Simulation summary

With r²SCAN, we obtain for a sheet of HfVS2Se2 a work function φ of 6.03 eV.

Calculations on a (0001)-oriented film of In$_3$Ti$_4$ (~12 Å slab cut parallel to the {0001} planes of the hexagonal parent structure) with HSE06 yield a work function φ of 4.29 eV.

With MS-B86bl, we obtain for the orthorhombic Pt$_2$YLa(010) surface (Amm2, no. 38) (t$_{film}$ = 11.5 Å) a work function φ of 3.01 eV.

With GGA-PBEsol, we obtain for the rhombohedral Bi$_3$Mn$_2$(10-11) surface (R-3c, no. 167) (t$_{film}$ = 8.5 Å) a work function φ of 4.26 eV.

Calculations on the tetragonal CoRu$_3$WSi$_5$(110) surface (P4mm, no. 99) (t$_{film}$ = 6.2 Å) with HISS (remark: doubtful: the k-mesh, or the interpolation on it, may be too coarse) yield a work function φ of 4.91 eV.

With r²SCAN, we obtain for the (11-20) surface of SrMgGa4 (P-6m2) (11.0 Å film) a work function φ of 3.61 eV.

Calculations on the trigonal Al$_6$CuPt$_3$(11-20) surface (P3m1, no. 156) (t$_{film}$ = 4.2 Å) with HSE03 yield a work function φ of 4.70 eV.

Calculations on v$_\text{Al}^{0}$ in a sheet of AlNaP$_2$Se$_6$ (40-atom simulation cell) with TM yield a work function φ of 6.06 eV.

With LDA, we obtain for the monoclinic Sn$_2$AgNi$_3$Sb(010) surface (Cm, no. 8) (t$_{film}$ = 6.2 Å) a work function φ of 4.63 eV.

Calculations on the tetragonal Zn$_5$ScMg$_4$(110) surface (P4/mmm, no. 123) (t$_{film}$ = 6.9 Å) with r²SCAN (remark: doubtful: the cells may differ in a second way, such as a distortion that only some of them made, so their differences needn't come from the stated change) yield a work function φ of 3.98 eV.

With LDA, we obtain for P$_\text{S}$ (site 3 of 3) in a sheet of ordered ZrS$_{1.75}$Se$_{0.25}$ (1 out of 21) (remark: doubtful) a work function φ of 6.61 eV.

Calculations on the (110) surface of NbNi2Sn (Fm-3m) (13.0 Å film) with r²SCAN yield a work function φ of 4.60 eV.

With MGGAC, we obtain for the cubic PdBi$_2$(110) surface (Fm-3m, no. 225) (t$_{film}$ = 14.3 Å) a work function φ of 4.40 eV.

With HSE06, we obtain for the tetragonal Pt$_5$Y$_4$Ca(101) surface (P4/mmm, no. 123) (t$_{film}$ = 10.2 Å) a work function φ of 3.59 eV.

With r2SCAN+SOC, we obtain for the tetragonal Pt$_3$RhNb$_4$(110) surface (P4/mmm, no. 123) (t$_{film}$ = 5.9 Å) a work function φ of 4.51 eV.

With GGA-PBEsol, we obtain for the (11-20) surface of Ba2Pt2Al (R-3m) (4.4 Å film) a work function φ of 2.19 eV.